First-principles data

Experiment gives the (110) surface of AlSb (F-43m) an electron affinity of 3.65 eV (single crystal, (110) face, photoelectric threshold minus gap). HSE06@PBE predicts that the (110) surface of AlSb (film thickness 13.2 Å) has an electron affinity of 3.89 eV. r²SCAN+D3(BJ) gives a two-dimensional crystal of Janus SnSSe (P3m1, trigonal) (2-layer stack) (remark: doubtful) an electron affinity of 5.04 eV. r2SCAN predicts that the (001) surface of scheelite-type NaO4I (film thickness 5.7 Å) has an electron affinity of 5.50 eV. As measured, Si3N4 (amorphous) has an electron affinity of 2 eV. HSE06 gives the (0001) surface of beta-Si3N4 (P63/m, hexagonal) (film thickness 7.3 Å) an electron affinity of 3.42 eV. In experiments on AlN (P63mc), the electron affinity is 1.9 eV. PBE gives the (110) surface of AlN (Fm-3m, cubic) (film thickness 7.2 Å) an electron affinity of 3.72 eV. PBE predicts that the (11-20) surface of PbSnSSe (P3m1, trigonal) (film thickness 8.2 Å) has an electron affinity of 3.85 eV. PBE0@PBE gives the (001) surface of SnF2 (P41212, tetragonal) (film thickness 19.3 Å) an electron affinity of 2.00 eV. PBE predicts that a two-dimensional crystal of ordered W0.5Mo0.5S2 (C2/m, monoclinic) (1 ML) has an electron affinity of 4.01 eV. PBEsol predicts that the (11-20) surface of ordered In0.4Ga0.6P (R3m, rhombohedral) (film thickness 7.9 Å) has an electron affinity of 4.10 eV. When CdS (P63mc) is measured, the electron affinity is 4.5 eV. HSEsol gives the (110) surface of zinc-blende CdS (film thickness 16.5 Å) an electron affinity of 4.45 eV. PBE predicts that the (010) surface of BaSrCuO3 (Imm2, orthorhombic) (film thickness 8.0 Å) has an electron affinity of 2.22 eV. HSE06@PBE gives a slab model of the (010) surface of InAl2P3 (~12 Å thick ({110} of the parent cubic lattice), outermost P replaced by As) an electron affinity of 4.04 eV. PBE gives the (100) surface of ordered Ge0.5Si0.5O2 (P21, monoclinic) (film thickness 4.4 Å) an electron affinity of 4.15 eV. PBEsol+D3(BJ) predicts that a sheet of InGaSe2 (R3m) (1 layer) (remark: doubtful) has an electron affinity of 4.50 eV. PBEsol gives a two-dimensional crystal of BaBrI (remark: doubtful) an electron affinity of 2.72 eV. LAK predicts that a sheet of AlGa5Se6 (remark: doubtful) has an electron affinity of 3.36 eV.